Computed values

Task: estimate the PBEsol + Landauer transport result for Al substituting for Ni at the asymmetric 35.4° grain boundary (1 -4 1)/(-11 -4 5) (Σ27) in CsCl-type NiAl (lowest arrangement found, 3.83 antisite atoms per nm²) (remark: the same calculation in r2SCAN missed its lab check on pure metals' clean boundaries).
Answer: resistance-area product 0.881 fΩ m², average reflection probability R for electrons incident from the (1 -4 1) grain 46.6 %, average reflection probability R for electrons incident from the (-11 -4 5) grain 48.0 % and area-normalised Landauer conductance, G/A 0.5372 ×10¹⁵ S/m²

Q: What does PBEsol give for Dy-doped, O-deficient anatase TiO2 (2 Dy_Ti + 1 V_O in 12 f.u.) (relaxed to zero stress, lowest-energy configuration sampled, SG P1, axes as in ideal anatase, a ≤ b) (remark: the same calculation in PBEsol on the r2SCAN+rVV10 structure missed its lab check; the anatase cell is partly reconstructed)?
A: The high-frequency dielectric constant along a is 5.98, the bb component of the electronic dielectric tensor is 5.74 and the ε∞ (E ∥ c) is 6.02.

Task: estimate the HSE06 result for an H interstitial near the interface of pseudomorphic Al0.25Ga0.75N with GaN(0001) (2.7 Å into the GaN from interface 1, the Ga face, (0001), of GaN against Al0.25Ga0.75N, bonded to 1 N at charge +1, bonded to 3 Ga at charge -1, Fermi level at the VBM of GaN, against H2 molecules) (remark: one site in one model; not checked against measurements).
Answer: E_f (q = 0) 3.02 eV and E_f (q = -1) 5.03 eV

Q: What does ωB97M-V//ωB97X-D3(BJ) give for the gas-phase dissociative ionization e⁻ + CHBrI → CBrI + H⁺ + 2 e⁻ (remark: not checked against measurements)?
A: The 0 K thermochemical limit for the reaction is 17.29 eV.

Task: estimate the r²SCAN-D4//ωB97X-D3(BJ) result for gaseous MoCp(CO)(NO) (name: carbonyl(cyclopentadienyl)(nitrosyl)molybdenum) (remark: not checked against measurements).
Answer: vertical electron affinity (VEA) 1.23 eV, adiabatic EA 1.56 eV and vertical detachment energy (VDE) of the anion 1.98 eV

Q: What does PBEsol on HSE06 geometries give for As incorporated on the N sublattice in β-Si3N4 (charge -1, spin 1/2, on the N site with 3 Si at a mean 1.74 Å, about C1 symmetry, nucleus: Si with 3 N at 1.75 to 1.77 Å, 1 As at 2.25 Å and 1 Si at 2.44 Å, with the most spin) (remark: this charge is never the stable one)?
A: The Voronoi atomic spin population ρ is 0.302 electrons.

Q: What does r2SCAN give for the beta-Sn twin boundary with twin plane (312) (remark: not checked against measurements; r2SCAN puts another bulk phase lower; may depend on the cell's size)?
A: The work of separation is 0.83 J/m^2.

Task: estimate the r2SCAN result for a H–B defect pair (H_i–B_Ge) in zincblende SiGe in F-43m (an ordered alloy, charge 0, C3v symmetry, local vibrational mode: the 6th highest of 6, in a phonon gap) (remark: its lab check passed, but had no case like this).
Answer: Δω_harm (¹¹B→¹⁰B at defect B) 1.2 cm^-1 and change in harmonic wavenumber when one silicon-28 atom 1.63 Å from the defect's hydrogen is replaced by silicon-30 -3.9 cm^-1

Task: estimate the harmonic transition-state theory on rev-vdW-DF2 result for the reaction CCHCHC(C)C* → CCHCHCC* + C* on Ir(211) (remark: this method missed its lab check on barriers).
Answer: log10(kf/s⁻¹) at 200 °C -2.7, log10(kf/s⁻¹) at 300 °C 0.2, log10(kf/s⁻¹) at 400 °C 2.2 and log₁₀(k_−1/s⁻¹), reverse step, per site with θ = 1 for each reacting adsorbate, T = 300 °C -1.0

Q: What does r²SCAN ΔSCF give for Si on Al's site next to a vacancy of O in alpha-Al2O3 in R-3c (charge +1, atom: O with 1 Si at 1.80 Å and 3 Al at 1.89 to 2.06 Å, 1.8 Å from the defect) (remark: such values missed their lab check)?
A: The O 1s BE shift vs. pristine crystal is 0.56 eV, the O 1s BE shift due to initial-state effects, relative to the perfect lattice is 0.89 eV and the core-hole screening component of the oxygen 1s XPS chemical shift vs. the defect-free crystal is -0.33 eV.

Task: estimate the r²SCAN ΔSCF on r²SCAN+rVV10 geometries result for a surface Ru atom (bonded to 9 Ru, and to N of the adsorbate; 0.1 Å above the adsorbate-free surface's top heavy atom; one of 3 alike) beside the adsorbed product of the step NMe2* → NMe* + CH3* (earlier: NMe2 is adsorbed alone) on adsorbate-free Ru(0001) (adsorbate coverage of 0.99 per nm²) (remark: its lab check passed, but had no case like this; the product may have lower forms).
Answer: Ru 3d5/2 binding energy (referenced to the Fermi level, calibrated to one measured line) 279.90 eV, binding energy offset of the ruthenium 3d5/2 photoemission peak from the substrate's own peak -0.10 eV, initial-state part of BE(Ru 3d5/2) − BE(substrate Ru 3d5/2) -0.04 eV and final-state component of the Ru 3d5/2 CLS (referenced to the substrate line) -0.06 eV

Task: estimate the PBE0-D3(BJ) result for gaseous Ti(nPr)4.
Answer: permanent dipole moment 0.17 D, highest occupied molecular orbital (HOMO) energy -6.83 eV, calculated HOMO-LUMO separation 5.70 eV, zero-point vibrational energy (ZPVE) 964.9 kJ mol⁻¹, absolute entropy at 298 K (standard state) 634 J/(mol K) and harmonic IR peak position of the most intense band 3115 cm^-1

Q: What does r²SCAN ΔSCF on r²SCAN+rVV10 geometries give for a Cl atom (bonded to Si, and to Mo of the surface) of intact adsorbed SiMe3Cl on adsorbate-free Mo(110) (adsorbate coverage of 0.89 per nm²) (remark: its lab check passed, but had no case like this; at best metastable, as a reacted form is lower)?
A: The Cl 2p3/2 binding energy (referenced to the Fermi level, calibrated to one measured line) is 200.10 eV.

Q: What does optB88-vdW//r²SCAN+rVV10 give for the reaction O-H* + Ru(cymene)(chd) → O-Ru(chd)(cymene·H)* (Ru(cymene)(chd) = (1,3-cyclohexadiene)(p-cymene)ruthenium) at a full inhibitor layer of acetic acid (bound by AcOH + OH* → C2H3O2* + H2O; 0.7 per nm²) on methylated amorphous SiO2 as a model for SiOCH, with 2.8 Si–CH3 nm⁻² and 1.4 OH nm⁻² (supercell area of 1.45 nm²) (remark: not checked against measurements; one patch of a glass that a learned potential made; the slab may have a lower form)?
A: The reaction energy from the separated reactants to the adsorbed products is 0.21 eV.

Task: estimate the B2GP-PLYP-D3(BJ)//ωB97X-D3(BJ) result for gaseous Ge(OH)(dmap) (name: (1-dimethylamino-2-propoxo)(hydroxo)germanium) (remark: not checked against measurements; the ion is at best metastable; a dipole-bound anion wouldn't show in this basis).
Answer: adiabatic EA (anion rearranges during geometry optimization) -0.38 eV

Task: estimate the PW6B95-D3(BJ)//ωB97X-D3(BJ) result for the ligand-exchange pathway from SiHCl3 + BH3 to SiH2Cl2 + BH2Cl in the gas phase (remark: not checked against measurements).
Answer: enthalpy of activation at 298 K (singlet pathway, from separated reactants) 35.2 kJ mol⁻¹

Task: estimate the rev-vdW-DF2 result for BH2Cl* → BH2* + Cl* on Ni(111) (remark: this method missed its lab check).
Answer: activation barrier relative to the adsorbed reactant 0.26 eV and apparent activation barrier, referenced to the gas-phase reactant -1.63 eV

Task: estimate the r2SCAN result for an O atom (bonded to 3 In and 1 Zn; 2.96 Å from the defect) at an O vacancy holding one H (charge +1; as H on metal; the missing O was bonded to 2 In, 1 Ga and 1 Zn; nearest metals Ga at 2.0 Å, Zn at 2.2 Å, In at 2.4 Å, In at 2.6 Å and In at 2.8 Å) in In-Ga-Zn oxide (amorphous, 4:1:1 metal atomic ratio) (remark: not checked against measurements; a learned potential made the glass; without the cell's charged background, about 0.2 eV higher per unit of positive charge; with the core hole its sign may differ).
Answer: initial-state O 1s core-level binding energy shift relative to the O average in the defect-free film 0.39 eV and O 1s BE shift (initial state only, same atom, defective minus pristine) 0.23 eV

Task: estimate the r²SCAN+rVV10 result for one CH4 molecule in SiOCN (amorphous, 11 at% H, model formula Si40O40N18C10H14) (at the minimum-energy site of one simulation cell, centre 2.79 Å from the closest atom of the guest-free glass, closest contact H···H = 2.25 Å) (remark: not checked against measurements; the glass is a bond-switching model).
Answer: E(host + dissolved gas) − E(host) − E(free gas) -0.38 eV and zero-point energy correction to the solution energy 0.04 eV

Q: What does rev-vdW-DF2 give for one sulfur atom incorporated on the aluminum sublattice in the outermost plane of the aluminum-terminated (110) face of Al3Ta?
A: The perpendicular height of sulfur measured from the outermost atoms of the clean surface is -0.06 Å, the distance of S from the ideal lattice position is 0.07 Å, the d_min(S–Al) is 2.58 Å, the d_min(S–Ta) is 2.79 Å, the net charge on sulfur (Bader partitioning) is -1.30 e and the maximum host-atom displacement Δr_max is 0.07 Å.

Q: What does rev-vdW-DF2 give for AlCl4(a) → AlCl3(a) + Cl(a) on the Al-terminated (110) face of Al3Ti (remark: this method missed its lab check)?
A: The activation barrier relative to the adsorbed reactant is 0.01 eV.

Task: estimate the scalar-relativistic ωB97M-V result for a single gas-phase pair of neutral Zn and Nb atoms (classical trajectories on the repulsive branch of the lowest potential curve found, at the stated c.m. energy) (remark: not checked against measurements).
Answer: momentum transfer cross-section σmt at a collision energy of 100 eV 4.11 Å², momentum transfer cross-section σmt at a collision energy of 300 eV 2.53 Å², momentum transfer cross-section σmt at a collision energy of 1000 eV 1.40 Å² and momentum transfer cross-section σmt at a collision energy of 3000 eV 0.755 Å²

Q: What does harmonic transition-state theory on optB88-vdW//rev-vdW-DF2 give for the reaction cyclo[C(CH2CH3)(SiCl3)CHCHCHCH]* → cyclo[C(CH2CH3)(SiCl2)CHCHCHCH]* + Cl* on Ni-terminated δ-Ni2Si(100) (axes b < a < c) (remark: the same calculation in rev-vdW-DF2 missed its lab check on barriers)?
A: The log10(kf/s⁻¹) at 200 °C is 4.1, the log10(kf/s⁻¹) at 300 °C is 5.5, the log10(kf/s⁻¹) at 400 °C is 6.5, the log₁₀(k_−1/s⁻¹), reverse step, per site with θ = 1 for each reacting adsorbate, T = 300 °C is -4.9 and the log10 of the reactive sticking probability at 300 °C is 0.0.

Q: What does ωB97M-V//ωB97X-D3(BJ) give for gaseous CoMe (name: methylcobalt) (remark: a ground state's spin is unsure)?
A: The contribution of cobalt 4s atomic orbitals to the molecular orbital holding the excess electron in the relaxed anion is 49 %, the contribution of carbon 2p atomic orbitals to the molecular orbital holding the excess electron in the relaxed anion is 14 %, the contribution of carbon 2s atomic orbitals to the molecular orbital holding the excess electron in the relaxed anion is 5 %, the residual weight of the relaxed anion's extra-electron orbital after projecting out the occupied free-atom shells is 28 % and the excess-electron orbital RMS radius (optimised anion) is 2.6 Å.

Task: estimate the r2SCAN result for a H–F defect pair (H_i–F_i) in diamond-cubic Ge in Fd-3m (at the measured lattice, charge 0, C3v symmetry, local vibrational mode: the highest of 3, mainly a stretch of Ge-H) (remark: the structure may be metastable in r2SCAN).
Answer: fraction of the mode's kinetic energy localized on the defect's H atom 0.99 and angle between ⟨111⟩ and the displacement of the defect H atom 0 deg

Task: estimate the PBEsol result for wurtzite AlN with Mg on 4.17% of the cation sites and O on 4.17% of the anion sites (stress-free, one quasi-random Al46Mg2N46O2 cell, single domain) (remark: not checked against measurements).
Answer: piezoelectric coefficient e33 1.63 C/m², piezoelectric coefficient e31 -0.65 C/m², piezoelectric coefficient e15 -0.35 C/m² and e31,eff of a substrate-clamped thin film -1.17 C/m²

Q: What does DD-RSH-CAM give for interstitial Ru in ceria (CeO2) in Fm-3m (remark: a lower state may be missing; less sure for a partly filled d or f shell; r2SCAN misplaces the host's 4f levels; this method missed its lab check)?
A: The E(4+/3+) - E_VBM is 2.24 eV, the E_CBM - E(4+/3+) is 2.90 eV, the E(3+/2+) - E_VBM is 2.64 eV and the E_CBM - E(3+/2+) is 2.50 eV.

Q: What does r²SCAN-D4//ωB97X-D3(BJ) give for the gas-phase dissociative electron attachment e⁻ + CHF2OCH3 → CHF2OCH2 + H⁻ (parent molecule: difluoromethyl methyl ether) (remark: not checked against measurements)?
A: The 0 K thermochemical limit for the reaction is 3.35 eV.

Q: What does LAK on r²SCAN geometries give for an O atom (bonded to 2 In and 2 Zn; 3.08 Å from the defect) at interstitial H (charge -1; as a hydroxyl; nearest metals Zn at 2.5 Å, In at 2.7 Å, In at 2.8 Å, Ga at 2.9 Å and Zn at 2.9 Å) in In-Ga-Zn oxide (amorphous, 2:2:1 metal atomic ratio) (remark: such values missed their lab check; a learned potential made the glass; it may ionize in a larger cell; metals trap two of the electrons, and in HSE06 such forms are almost never as stable as charge +1; includes a lasting rearrangement of the glass; the sign means little, as η is near 1)?
A: The ¹⁷O quadrupole coupling constant (C_Q) is -2.49 MHz.

Q: What does HSE06 give for hydrogen interstitial close to the amorphous Al2O3/amorphous SiO2 interface (site in a-SiO2 at 3.6 Å from interface no. 2, bound to 1 O in the +1 state and to 1 Si in the -1 state) (remark: one site in one model; a lower state of another sort isn't counted; this method missed its lab check)?
A: The Hubbard U of the defect level, U_eff, with q = 0 as the middle charge state is -1.68 eV.

Task: estimate the rev-vdW-DF2 result for AlHF adsorbed on Al/Ir-terminated IrAl(110) (remark: a bond is so stretched that an adsorbate may be little more than its pieces).
Answer: adsorbate net charge from Bader charge analysis 1.03 e, ΔΦ upon adsorption (1 adsorbate per 1.02 nm²) 0.25 eV and highest harmonic wavenumber of the adsorbate 1967 cm^-1

Task: estimate the RPBE on rescaled r²SCAN geometries result for an unsupported (100) film with a thickness of 1.16 nm, made of Ta in Im-3m (d = 7 ML, current parallel to [011], T = 300 K) (remark: not checked against measurements).
Answer: ballistic conductance per width G/W at -0.2 eV relative to the Fermi level 17.4 G₀/nm, ballistic conductance per width G/W at -0.1 eV relative to the Fermi level 16.4 G₀/nm, ballistic conductance per width G/W at +0.1 eV relative to the Fermi level 13.0 G₀/nm and ballistic conductance per width G/W at +0.2 eV relative to the Fermi level 11.8 G₀/nm